Q: What does DFT (PBEsol) give for the band of the Si-H stretch of SiH bonded to three Si (one mode per cell) at the reacting site after the step SiH4(g) → SiH3* + H* (at two neighbouring top atoms (bare Si and bare Si)) on otherwise H-covered Si(111) (1.2 nm² cell) (remark: not checked against measurements; the product may have lower forms; rough, from few k-points)?
A: The infrared intensity (per cell, summed over both in-plane directions) is 0.6 km/mol.

Q: What does DFT (PBEsol) give for the band of the rock of NH2 bonded to Si (2 modes per cell) at the reacting site before the step N-H* + SiMe3Cl → N-SiMe3* + HCl on β-Si3N4(0001) with NH2 and NH coverages of 6.0 and 6.0 nm⁻² (1.5 nm² surface cell) (remark: not checked against measurements; rough, from few k-points)?
A: The infrared intensity (per cell, summed over both in-plane directions) is 190 km/mol.

Q: What does rev-vdW-DF2 give for the band of the rock of CH3 bonded to N (the 3rd highest in wavenumber of 3 such; 4 modes per cell) at the reacting site before the step O-Hf(C5H5)(NMe2)2* → O-HfH(C5H5)(NMe2)* + MeN=CH2 (earlier: HfCp(NMe2)3 binds at O-H and loses NMe2 as HNMe2) on α-cristobalite SiO2(101) surface with 4.9 single silanol groups per nm² (1.6 nm² surface cell) (remark: not checked against measurements)?
A: The infrared intensity (per cell, field normal to the surface) is 18 km/mol.

Q: What does DFT (PBEsol) give for the band of the bend of OH bonded to three La (mixed with the bend of OH bonded to two La; the 4th highest in wavenumber of 6 such; 5 modes per cell) on hydroxylated hexagonal La2O3(0001), with 10.0 OH per nm² (1.2 nm² cell) (remark: not checked against measurements; one of several forms of this termination)?
A: The infrared intensity (per cell, field normal to the surface) is 59 km/mol.